Computed values

URuAl intermetallic (P-62m), neutral aluminum self-interstitial (Al(i)), 27-atom cell, chemical potentials of the pure elements by LDA (remark: doubtful: it includes the strain energy of another functional's geometry) → E_f 0.34 eV
TiMo5Pt2 intermetallic (P-4m2), substitutional niobium impurity at the titanium site (NbTi), site fraction 1/4 by r2SCAN → DOS within ~0.4 eV of EF 0.981 states/eV per atom
ordered AlP0.8Sb0.2 (R3m) by r2SCANh → calculated max. energy gap near EF 0.683 eV, calculated energy gap between occupied and unoccupied states 0.683 eV
Ta2Ni3Al intermetallic (P63/mmc) by PBEsol → lowest Γ-point phonon frequency excluding acoustic modes (imaginary reported as negative) -45.89 cm-1
Sr2AlBiO6 (I4/m) by MACE-MPA-0 (machine-learned potential) → volume 13.1 Å3/atom
VAlO3 (P21/m), (001) surface, 14.0 Å film by HSE06 (remark: not the ground state) → maximum spin magnetic moment on a single atom 1.693 μB
NiCu5 intermetallic (P-3m1), (11-20) surface, film 5.0 angstroms in thickness by HSE12s (remark: doubtful: it includes the strain energy of another functional's geometry) → surface energy 1.37 J m-2
SrRuGe3 (I4mm), (100) surface, 11.1 Å film by vdW-DF-cx (remark: doubtful: it includes the strain energy of another functional's geometry) → surface energy 1.14 J m-2